Compound	Symmetry	Case	Functional	Surface energy [J/m2]
SrLaNb₂O₃N₃	Pmc2₁	(100)-oriented surface	DFT (r2SCAN)	1.15
Zr₃N₂	R3̄m	(011̄8)-oriented surface	DFT-PBEsol	1.91
Li₃Ni₇TiO₁₁	P1	(101)-oriented surface	DFT (r2SCAN)	1.47
CrZrSbO6	P-31c	(10-12) surface	r²SCAN+U	1.36
CdSnI₆	R3	(21̄1̄6)-oriented surface	r²SCAN+rVV10	0.22
CaPt₂Al₂	I4/mmm	(103)-oriented surface	DFT (r2SCAN)	1.19
Cs₃Al₃OSe₄S	P1̄	(100)-oriented surface	DFT (r2SCAN)	0.10
Ca2OCl2	P21/c	(011) surface	DFT (r2SCAN)	0.45
LaPd2Cd3	P6/mmm	(20-21) surface	DFT-PBEsol	1.01
K₂IrTaO₆	Fm3̄m	(100)-oriented surface	DFT (r2SCAN)	1.04
LaGaGeO5	Pbam	(201) surface	DFT (r2SCAN)	1.01
ZnAl₂GeN₄	I4̄	(102)-oriented surface	DFT (r2SCAN)	2.26